First-principles data

| Compound | Space group | System | lab value | Method | Remark | Result |
|---|---|---|---|---|---|---|
| La3Cu4 | Immm | - | - | r2SCAN meta-GGA | - | heat of formation -0.16 eV per atom |
| CaGeVO4 | Pnma | - | - | r2SCAN+U | - | average volume per atom 13.1 A^3/atom |
| Sn2CuPd6 | P42/mnm | (001) surface plane | - | r2SCAN meta-GGA | - | workfunction 4.67 eV |
| B2 AuTm | - | - | - | r2SCAN meta-GGA | - | bulk modulus B 104 GPa |
| InIrEr | P-62m | - | - | r2SCAN meta-GGA | - | ρ 12.65 g/cc; formation energy ΔE_cp relative to the most competing phases 7 meV per atom; D(E_F) 0.58 per eV per atom |
| Zn15MgSi8O40 | P1 | - | - | r2SCAN meta-GGA | - | net spin moment 0.00 μB per atom |
| Ir3ScB2 | P6/mmm | - | - | r2SCAN meta-GGA | the magnetic order is undecided | highest magnetic moment on any atom 0.25 Bohr magnetons; μ_0M_s 0.00 T; abs((N_↑ − N_↓)/(N_↑ + N_↓)) at E_F 0.00 %; min(E_non-FM) − E_FM -1 meV per magnetic atom |
| cesium magnesium bromide (CsMgBr3) | P63/mmc | - | - | HSE06 hybrid DFT | - | computed band gap E_g 5.47 eV |
| Cu8Si | I4/mmm | Cl at an interstitial site | - | revTPSS | - | binding energy of a single interstitial Cl atom -4.32 eV; partial atomic volume of a single added Cl atom 28.1 Å³; ΔM_tot of the cell on adding one Cl atom 0.00 Bohr magnetons |
| calcium thioaluminate (CaAl2S4) | P-3m1 | - | - | r2SCAN+rVV10 | - | heat of formation -1.53 eV per atom |
| Ba3Ti3O8 | C2/m | - | - | r2SCAN meta-GGA | - | bulk modulus B 145 GPa |
| Co5Sm2B4 | Fmmm | - | - | r2SCAN meta-GGA | 4f moments left out | net spin moment 0.05 μB per atom |
| ZnSr2S3 | Pnma | Li-on-Zn substitution | - | the study of a defect (r2SCAN, against HSE06's band edges, with one trapped carrier's self-interaction removed) | - | formation energy of the defect with the Fermi level at mid-gap, under growth conditions that favour it -0.35 eV |
| GaMg2SbN4 | Pmn21 | Co at an interstitial site | - | the study of a defect (r2SCAN, against HSE06's band edges) | - | formation energy of the defect with the Fermi level at mid-gap, under growth conditions that favour it 3.52 eV; midgap interstitial formation energy E_form relative to the elemental phase 2.95 eV |
| Zn4Rh2Pr | P42/mnm | (110) surface plane | - | RPBE | - | ΔE_H (RPBE) -0.32 eV |
| HgAu4Pd7 | P-1 | - | - | r2SCAN meta-GGA | - | bulk modulus B 165 GPa |
| sodium antimony disulfide (NaSbS2) | C2/m | neutral missing S atom | - | r2SCAN meta-GGA | - | ΔM_tot per vacancy 0.00 Bohr magnetons |
| Sn2BeMgAs4 | I-42m | - | - | r2SCAN+rVV10 | - | net spin moment 0.00 μB per atom |
| AlVO3 | R-3 | start: r²SCAN | - | DFT (r2SCAN) | - | r²SCAN bandgap before the G₀W₀ correction 0.70 eV |
| Hf2ReGa | P4/mmm | - | - | r2SCAN meta-GGA | - | bulk modulus B 169 GPa |
| stibioclaudetite (SbAsO3) | P21/c | - | - | r2SCAN+D4 | - | vacuum level offset ΔE_vac between the two sides of an isolated layer 0.00 eV |
| lanthanum copper oxyselenide (LaCuOSe) | P4/nmm | - | band gap = 2.8 eV (direct), band gap = 2.8 eV (ZrCuSiAs type) | HSE06 hybrid DFT | - | computed minimum direct energy gap 2.72 eV; computed energy gap including spin-orbit interaction 2.63 eV |
| Au7PS6 | P213 | - | - | r2SCAN meta-GGA | - | splitting between the lowest and next conduction bands at the conduction band minimum 0.20 eV; closest approach in energy of the top valence band to the next lower band around the VBM 0.00 eV; lowest hole effective mass in any crystal direction 6.55 m_0; m_h* along the heaviest direction 6.55 m_0; energy separation between the VBM and the opposite-spin valence band edge 0.00 eV; splitting between the top two valence bands at the VBM 0.03 eV |
| UCo2 | Fd-3m | - | - | r2SCAN meta-GGA | - | heat of formation -0.08 eV per atom |